Indium on a lattice site complexed with fluorine in an interstitial position in diamond cubic Si (space group No. 227) (net charge 0, C1 with pseudo-Cs symmetry) was studied in RPBE at r2SCAN's lattice, where its d(F–Si) at the defect (64-atom host supercell, 1 k-point) equals 1.680 angstrom.

Within r2SCAN+rVV10, the band of the symmetric Si-Cl stretch of Cl bonded to Si (mixed with the skeletal bend at Si bonded to C, two Cl and O; one mode per cell) at the reacting site after the step O-H* + Si(nPr)Cl3 → O-Si(nPr)Cl2* + HCl on amorphous SiO2 with a surface OH density of 4.1 nm⁻² (lateral cell size 1.5 nm²) (remark: one small patch, and a learned potential made the glass; the product may have lower forms) is found to have an average bond length for the stretching mode of 2.054 angstrom and an axial component of the bond's Cartesian interatomic force constant of 13.8 eV/Å².

Within DFT (r2SCAN), a free-standing (10-10) slab, 3.09 nm thick, of Os (space group No. 194) (26-atomic-layer slab, both surfaces Os-terminated and cut 0.79 Å above the next layer, T = 300 K, transport along [1-210], projected onto atomic spheres) (remark: magnetic here, unlike the bulk, perhaps spuriously; functionals differ widely on its moments) is found to have a fraction of the ballistic conductance carried by layer 7 from the top of 3.4 %, a fraction of the ballistic conductance carried by layer 8 from the top of 3.2 %, a fraction of the ballistic conductance carried by layer 9 from the top of 3.3 %, a fraction of the ballistic conductance carried by layer 10 from the top of 3.5 %, a fraction of the ballistic conductance carried by layer 11 from the top of 3.5 % and a fraction of the ballistic conductance carried by layer 12 from the top of 3.4 %.

Within r2SCAN+rVV10, one V atom on a free-standing octahedral (1T) PtSe2 monolayer missing one Se atom from the upper face and a nearest Se atom from the lower face (at the top of the penetration barrier) is found to have a deformation energy of the sheet of 1.66 eV.

Mo6 adsorbed on single-layer 1T-HfS2 (minimum-energy configuration found, non-reacted with the surface) was studied in DFT (PBEsol) (remark: the same calculation in r2SCAN+rVV10 missed its lab check; rests on an intact structure that is metastable against reacting with the surface), where its Eb = [n E_adatom/slab − E_cluster/slab − (n − 1) E_slab]/n equals 0.36 eV, its energy to remove one atom from the cluster as an isolated adatom equals 0.67 eV, its E_f/atom, referenced to the bulk metal equals 2.13 eV, its cluster binding energy per atom with respect to atoms in vacuum (> 0 if bound) equals 4.99 eV, its energy cost of dividing into two surface-bound clusters with 4 and 2 atoms equals 1.75 eV and its energy cost of dividing into two surface-bound clusters with 3 and 3 atoms equals 2.59 eV.

RuAl (space group Pm-3m) (under a constant hydrostatic pressure of 4 GPa, in tension along [111], other stresses relaxed, stress and strain counted from the hydrostatic state) was studied in DFT (r2SCAN) (remark: run without spin, though a magnetic state lies lower at the highest stress; past the first instability in r2SCAN), where its volume strain εV in tension at ε = 15% equals 6.7 %, its volume strain εV in tension at ε = 17.5% equals 7.6 %, its volume strain εV in tension at ε = 20% equals 8.4 %, its volume strain εV in tension at ε = 22.5% equals 9.1 %, its volume strain εV in tension at ε = 25% equals 10.0 % and its volume strain εV in tension at ε = 27.5% equals 10.9 %.

Within RPBE//r2SCAN+rVV10, the reaction ZnCl2* → Zn vacancy + ZnCl2(g) at a top Zn atom (originally bonded to 4 F and 1 O) on fluorinated wurtzite ZnO(10-10) with 11.9 F/nm² (lateral cell area of 1.34 nm²) (remark: not checked against measurements; a state may be metastable; the surface is metastable, as it has a lower form) is found to have an energy change on desorption of the etch product of 0.86 eV.

a single Ir adatom on bare CoSi2(111), ending in a Si-Co-Si trilayer was studied in r2SCAN+rVV10, where its closest Co separation at the diffusion saddle point (lowest-barrier hop) equals 2.32 angstrom, its transition-state height above the clean surface's topmost atom, for the lowest-barrier hop equals 1.39 angstrom, its QTAIM (Bader) charge at the saddle point of the lowest-barrier hop equals -1.01 e and its abs(ms) of the adatom from Hirshfeld partitioning, saddle point of the lowest-barrier hop equals 0.65 μB.

A Ga atom (with a share of the trapped electrons; neighbours O at 1.86, 1.87 and 1.93 Å; nearest metal Ga at 2.39 Å; 2.81 Å from the defect) at interstitial H (charge -1; as a hydroxyl; nearest metals Ga at 2.5 Å, Ga at 2.5 Å, Ga at 2.8 Å, Ga at 3.0 Å and Ga at 3.0 Å) in amorphous Ga2O3 was studied in DFT (r2SCAN) (remark: such values missed their lab check; a learned potential made the glass; metals trap two of the electrons, and in HSE06 such forms are almost never as stable as charge +1; includes a lasting rearrangement of the glass), where its nuclear quadrupole coupling constant C_Q of ⁷¹Ga equals -28.3 MHz and its electric-field-gradient (EFG) asymmetry η equals 0.69.

an added Ru atom in a-SiOCN (11% H) (q = 0 e, averaged over the simulation cells) was studied in HSE06 on r2SCAN geometries (remark: not checked against measurements; the glass is a bond-switching model; an electronic state is unsure; a lower path may be missing), where its migration barrier over 10 Å from the lowest-energy site equals 2.79 eV.

Within r2SCAN + T-matrix and Boltzmann transport, Fe on B's site in cubic BAs (space group F-43m) (neutral, 1 unpaired electron, 1e20 defects/cm³) (remark: this method missed its lab check; leaves out scattering by the defect's spin or reorientation; rough, as its spin state depends on the k-points) is found to have a lattice thermal conductivity κL at 300 K in the mass-only approximation for defect scattering of 326 W/m-K and a LTC at 300 K with the defect modelled solely by changes in interatomic force constants of 88.7 W/m-K.

Within rev-vdW-DF2 on r2SCAN+rVV10 geometries, the reaction Si-CH3 + NH3 → Si-NH2 + CH4 of one molecule with one Si-CH3 bond in a-SiCN:H with 39 at.% H (modeled as Si36N22C28H54) (a single typical 1.87 Å bond between the attacked Si (bound to 2 N, 2 C) and the leaving C (bound to 3 H, 1 Si, angles to the bond 110°, 111°, 113°)) (remark: not checked against measurements; the glass is a bond-switching model) is found to have a reactant complex energy with respect to the isolated molecule and the empty glass of 0.38 eV.

The initial uptake of dicarbonyl(cyclopentadienyl)(ethyl)ruthenium with no inhibitor on Cu2O(100) representing native copper oxide (bridging OH density 5.6 nm⁻²) versus a-SiO2 (OH density 4.1 nm⁻²) (precursor supplied at 10 Pa) was studied in transition-state theory on r2SCAN+rVV10 (no better than guessing on published processes) (remark: this method missed its lab check on sticking probabilities; first steps on ideal surfaces, not a film's selectivity; one patch of a glass that a learned potential made; the slab has a lower form; this approach missed its lab check on selectivity; uptake on SiO2 is rough; uptake on oxidised Cu may be too high), where its decimal log of the ratio of uptake rates on oxidized Cu and on SiO2 at 150 °C equals -4.6, its decimal log of the ratio of uptake rates on oxidized Cu and on SiO2 at 250 °C equals -3.9 and its decimal log of the ratio of uptake rates on oxidized Cu and on SiO2 at 350 °C equals -3.3.

Within CCSD(T)//ωB97X-D3(BJ), gas-phase IrBr⁺ production via e⁻ + IrBr(CO) → IrBr⁺ + CO + 2e⁻ (remark: not checked against measurements) is found to have a thermochemical threshold Eth(0 K) of 11.29 eV.

Within rev-vdW-DF2, the reaction Al(CH3CH(CH3)O)Cl2* → AlCl2* + CH3CH(CH3)O* on Al-terminated γ-TiAl(110) (remark: this method puts whole depositions too far uphill) is found to have a reaction energy E_rxn, non-interacting separate adsorbates of 0.42 eV.

the reaction tmeda* → CH3N(CH3)CH2CHN(CH3)CH3* + H* on Ni(111) (tmeda: tetramethylethylenediamine) was studied in harmonic transition-state theory on optB88-vdW//rev-vdW-DF2 (remark: the same calculation in rev-vdW-DF2 missed its lab check on barriers), where its log10 of the rate constant of the forward reaction in s⁻¹ at 200 °C equals 8.9, its log10 of the rate constant of the forward reaction in s⁻¹ at 300 °C equals 9.8, its log10 of the rate constant of the forward reaction in s⁻¹ at 400 °C equals 10.5, its log10 of the backward rate constant in site⁻¹ s⁻¹ at 300 °C and unit coverages equals 7.7 and its log10 of the reactive sticking coefficient at 300 °C equals 0.0.